First-principles data

Formula; Symmetry; Theory; Enthalpy of mixing ΔH_mix from the P-6m2 end members AlBNP and GaBNP [meV per atom]
AlGa2B3N3P3; P-62m; PBEsol+D3(BJ); -4.881